Calculated properties

Task: estimate the r²SCAN result for C at the coincidence interface of Ru(0001) with β-Si3N4(0001) (most stable site, one solute atom per 1.58 nm², matched at 25:3 surface cells, rotated by 30°, Si3N4 strained by 2.6% and 2.6%) (remark: an idealized interface, with no sites tried inside the Si3N4).
Answer: shortest C-N distance from the solute 1.38 Å, net atomic charge of the C solute (Bader) -0.06 e and Voronoi polyhedral volume of the C solute atom 10.2 Å3